YPd2Ge2 in I4/mmm, (100) surface, 6.3 Å film | r²SCAN | density of states N(E) averaged over approximately E_F ± 0.2 eV: 0.757 states/eV per atom
Hf4AuZnC2 in P-6m2, (11-20) facet, 8.1 Å thick film | HSE12s | density of states N(E) averaged over approximately E_F ± 0.2 eV: 0.459 states/eV per atom
L12 TiAl3, (111) facet, 4.6 Å thick film | r²SCAN (remark: doubtful: the average over energy may be far from the value at the Fermi level itself, and can even change the other way) | density of states N(E) averaged over approximately E_F ± 0.2 eV: 0.625 states/eV per atom
Ti2ZnO in Cmcm, (001) facet, 4.1 Å thick film | LDA | density of states N(E) averaged over approximately E_F ± 0.2 eV: 0.996 states/eV per atom
Co3Pd in I4/mmm | LDA | density of states N(E) averaged over approximately E_F ± 0.2 eV: 1.133 states/eV per atom | Fermi-surface average of v_F: 2.999 10⁵ m/s | spin polarization around the Fermi energy: -73.59 % | maximum site-projected spin moment: 1.746 μ_B
Pu in Fddd, (110) facet, 10.3 Å thick film | HSE06 | density of states N(E) averaged over approximately E_F ± 0.2 eV: 0.953 states/eV per atom
Y5SbBi4 in Immm | LDA | density of states N(E) averaged over approximately E_F ± 0.2 eV: 0.151 states/eV per atom
Mg4PtCu in I422, (100) facet, 6.4 Å thick film | PBEsol (remark: doubtful) | density of states N(E) averaged over approximately E_F ± 0.2 eV: 0.398 states/eV per atom
HfZrO in P3m1, (11-20) surface, 8.1 Å film | r²SCAN | density of states N(E) averaged over approximately E_F ± 0.2 eV: 0.537 states/eV per atom
TiNb2Ga2 in P4/mbm, (100) facet, 13.6 Å thick film | r2SCAN+SOC | density of states N(E) averaged over approximately E_F ± 0.2 eV: 0.890 states/eV per atom
SrCaRhGa in R3m, (11-20) facet, 4.3 Å thick film | r²SCAN (remark: doubtful) | density of states N(E) averaged over approximately E_F ± 0.2 eV: 0.613 states/eV per atom
TiRuP in P-62m, (10-10) facet, 16.1 Å thick film | PBEsol | density of states N(E) averaged over approximately E_F ± 0.2 eV: 0.783 states/eV per atom
Sc3BiTe2 in I4/mmm, (110) facet, 8.8 Å thick film | r²SCAN | density of states N(E) averaged over approximately E_F ± 0.2 eV: 0.516 states/eV per atom
orthorhombic PdSn, (110) facet, 6.6 Å thick film | r²SCAN | density of states N(E) averaged over approximately E_F ± 0.2 eV: 0.494 states/eV per atom
Pd3Cu2 in P4/mmm, (101) facet, 10.8 Å thick film | SG4 (remark: doubtful) | density of states N(E) averaged over approximately E_F ± 0.2 eV: 1.025 states/eV per atom
Hf3MoRu2 in P4/mmm, (110) facet, 6.8 Å thick film | HSE06 | density of states N(E) averaged over approximately E_F ± 0.2 eV: 0.658 states/eV per atom
Nb4WSi3 in I4/mcm, (101) facet, 4.5 Å thick film | PBEsol | density of states N(E) averaged over approximately E_F ± 0.2 eV: 0.702 states/eV per atom
CoNi3Cu2 in Pmn2_1, (100) facet, 3.7 Å thick film | r²SCAN | density of states N(E) averaged over approximately E_F ± 0.2 eV: 0.773 states/eV per atom | maximum site-projected spin moment: 2.148 μ_B
PdNi2Al3 in P4/mmm, (110) facet, 6.2 Å thick film | r²SCAN | density of states N(E) averaged over approximately E_F ± 0.2 eV: 0.444 states/eV per atom
Hf2CuGa2 in P4/mbm, (100) facet, 12.7 Å thick film | BEEF-vdW | density of states N(E) averaged over approximately E_F ± 0.2 eV: 0.489 states/eV per atom
Ca4Al2N, (110) film, slab thickness of about 8 Å, indexed in the ordered cell, Ca atoms nearest the surface replaced with Ba | PBEsol | density of states N(E) averaged over approximately E_F ± 0.2 eV: 0.506 states/eV per atom
SrCa2Au in P4mm, (110) surface, 10.6 Å film | r2SCAN+SOC | density of states N(E) averaged over approximately E_F ± 0.2 eV: 0.849 states/eV per atom
Ir2Ni in Pnma, (001) surface, 3.9 Å film | LDA | density of states N(E) averaged over approximately E_F ± 0.2 eV: 1.477 states/eV per atom | spin polarization around the Fermi energy: -2.24 % | maximum site-projected spin moment: 0.686 μ_B
BaAg2GaGe in P4/nmm, (100) surface, 6.8 Å film | r2SCAN+SOC (remark: doubtful) | density of states N(E) averaged over approximately E_F ± 0.2 eV: 0.581 states/eV per atom